Simulation summary

| compound | symmetry | method | mean atomic volume [A^3/atom] |
|---|---|---|---|
| rock salt MgSe | Fm-3m, #225 | vdW-DF2 | 22.0 |